| compound | space group | system | measured | method | remark | result |
|---|---|---|---|---|---|---|
| karelianite (vanadium sesquioxide) | - | - | V2O3 (phase not stated): band gap 0.6 eV (approximate, insulating phase below about 150 K) | r2SCAN | - | calculated band gap 0.0 eV |
| KTa3InSb4 | P6/mmm | - | - | a learned potential, on slabs that it relaxed and DFT didn't | - | mean surface energy of the equilibrium shape, from slabs that a learned potential relaxed and DFT didn't 0.44 J/m²; share of the equilibrium shape on its main form of face, from slabs that a learned potential relaxed and DFT didn't 67 %; flatness of the equilibrium shape, from slabs that a learned potential relaxed and DFT didn't 4.74; elongation of the equilibrium shape, from slabs that a learned potential relaxed and DFT didn't 1; sphericity of the equilibrium shape, from slabs that a learned potential relaxed and DFT didn't 0.64 |
| titanium trialuminide (TiAl3) | R-3m | (10-14) face | - | r2SCAN | - | work function 4.1 eV |
| Be4Zn2As2Te3 | I-4m2 | - | - | r2SCAN | - | density 5.19 g/cm³; energy above competing phases 71 meV/atom; cohesive energy 3.09 eV/atom |
| L11 PtAg | R-3m | - | - | PBEsol | - | bulk modulus 200 GPa |
| Np4Te5 | I4/m | - | - | r2SCAN | the magnetic order is undecided | net magnetic moment 1.9 μB/atom |
| Ti3MoC4 | P63/mmc | copper dissolved at low concentration | - | r2SCAN | - | heat of solution of Cu 3.41 eV; heat of solution of Cu at saturation 3.41 eV; change of volume by one atom of Cu 9.2 Å³; excess of the heat at saturation over that from the element 0.00 eV |
| (102)-oriented Ta2FeCoGeSb surface | I212121 | treated as non-magnetic | - | r²SCAN+rVV10 | - | surface energy 2.7 J/m2 |
| GaZr4P2Se4 | P2/m | - | - | r2SCAN | - | net magnetic moment 0.0 μB/atom |
| TlAgMgCdSe4 | I-4 | - | - | r2SCAN | - | bulk modulus 48 GPa |
| KCr4S8 | R-3m | - | - | r2SCAN | - | bulk modulus 26 GPa |
| Ni7Si16H | R3m | treated as non-magnetic | - | r2SCAN | - | calculated band gap 0.0 eV |
| NaLiBaGeO4 | I-4 | - | - | HSE06 | - | calculated least direct gap 5.60 eV; density 4.59 g/cm³; energy above competing phases 6 meV/atom |
| LaAu2Cd9 | I41/amd | slab: large | - | RPBE | relaxed again to a volume 8% larger than its try's | adsorption energy of H by RPBE 0.08 eV; adsorption energy of CO by RPBE -0.54 eV; adsorption energy of H less that of CO by RPBE 0.62 eV |
| SrZr4N5 | C2/m | - | - | PBEsol | - | shear modulus 145 GPa; Young's modulus 354 GPa |
| YZr2O5Cl | P21/c | - | - | r²SCAN+rVV10 | - | calculated band gap 4.1 eV |
| (101)-oriented ZnBe2Te3 surface | Cc | - | - | r2SCAN | - | surface energy 0.4 J/m2 |
| Ba3AgS2 | Cmcm | - | - | r²SCAN+rVV10 | - | volume 34 Å³/atom |
| Ba3IrO6 | P21/c | - | - | r2SCAN | - | density 7.20 g/cm³; energy above competing phases -35 meV/atom; cohesive energy 5.28 eV/atom |
| Bi7Cu8TcO8Se8 | P4mm | - | - | r2SCAN | the magnetic order is undecided | largest atomic moment 2.15 μB; magnetisation 0.08 T |
| Na2Ca2SiTe | R-3m | - | - | r²SCAN+rVV10 | - | bulk modulus 31 GPa |
| Mg4Te2SeS | I-42m | - | - | HSE06 | - | calculated least direct gap 2.73 eV; calculated band gap with spin-orbit coupling 2.48 eV |
| Hf2V2C3As | P63/mmc | - | - | PBEsol | - | bulk modulus 231 GPa |
| (100)-oriented LaSc2O4 surface | Cmcm | - | - | r2SCAN | - | work function 2.6 eV |
| (102)-oriented MgCdS2 surface | I-42d | - | - | r²SCAN+rVV10 | - | surface energy 0.7 J/m2 |
| Hf2TaCl | R-3m | - | - | r²SCAN+rVV10 | - | net magnetic moment 0.0 μB/atom |
| Sr3TeSe2 | Immm | - | - | r²SCAN+rVV10 | - | volume 33 Å³/atom |
| SiS2F12 | R-3 | - | - | r²SCAN+rVV10 | - | bulk modulus 16 GPa |
| PrBr2Cl | P21/m | - | - | PBEsol | - | energy to lift an f electron into the empty bands, in the Hubbard-I limit 5.8 eV |
| Ba3Pb2O3 | I4/mmm | - | - | HSE06 | - | calculated band gap 0.0 eV |
| Cu3AuO4 | P-6m2 | - | - | r2SCAN | - | shear modulus 49 GPa; Young's modulus 134 GPa |
| CaYSi2Te6 | R3 | - | - | r²SCAN+rVV10 | - | calculated band gap 0.0 eV |